First-principles data

- O-vacancy defect near the interface between GeO2 and Ge(110), site in the amorphous GeO2 film, 0.3 Å off interface 1, CN = 2 (Ge): hybrid DFT (HSE06) (remark: one site in one model; one charge is only metastable; the carrier is trapped on other atoms nearby; a charge may be bound only by the small cell; this method missed its lab check; includes rebonding) vertical trap level E_T − E_V(Ge) for charge -1 → -2 1.03 eV, energy gained by relaxing the defect in charge state -2 from the geometry of charge state -1 1.44 eV, 1D configuration coordinate offset ΔQ, charge states -1/-2 21.9 amu^½ Å
- O-vacancy defect near the interface between SiO2 and Ge(001), site with 1 Ge and 1 Si neighbors in amorphous SiO2, 0.7 Å away from interface 2: hybrid DFT (HSE06) (remark: one site in one model; one charge is only metastable; this method missed its lab check) vertical trap level E_T − E_V(Ge) for charge +2 → +1 0.22 eV, energy gained by relaxing the defect in charge state +1 from the geometry of charge state +2 0.52 eV, 1D configuration coordinate offset ΔQ, charge states +2/+1 5.1 amu^½ Å
- interstitial hydrogen near the interface between HfO2 and Ge(001), 0.1 Å into the Ge from interface 2, the lower (001) face of Ge against HfO2, bonded to 1 O at charge +1, bonded to 1 O at charge -1: hybrid DFT (HSE06) (remark: one site in one model; a metastable level; includes a wider rearrangement of the stack; the H stays a proton, with its electrons on the stack's own atoms; this method missed its lab check) vertical trap level E_T − E_V(Ge) for charge 0 → -1 0.58 eV, energy gained by relaxing the defect in charge state -1 from the geometry of charge state 0 0.19 eV, 1D configuration coordinate offset ΔQ, charge states 0/-1 4.3 amu^½ Å
- interstitial oxygen near the interface between Al2O3 and Ge(001), 0.1 Å into the amorphous Al2O3 from interface 2, the lower (001) face of Ge against Al2O3, bonded to 1 Al + 2 Ge at charge 0, bonded to 2 Ge at charge -2: hybrid DFT (HSE06) (remark: one site in one model; one charge is only metastable; includes a wider rearrangement of the stack; its rebonding leaves an atom further out short of a bond; the defect moves or rebonds away from this site; not converged with the cell's size; this method missed its lab check; includes rebonding) vertical trap level E_T − E_V(Ge) for charge -1 → 0 -0.02 eV, energy gained by relaxing the defect in charge state 0 from the geometry of charge state -1 1.92 eV, 1D configuration coordinate offset ΔQ, charge states 0/-1 28.2 amu^½ Å